compound	method	remark	valence offset (film less substrate) [eV]	conduction offset (film less substrate) [eV]
TbPO4(100)/HfSiO4(100) stack	r²SCAN+rVV10 with HSE06 band edges	4f levels left out	-0.23	0.39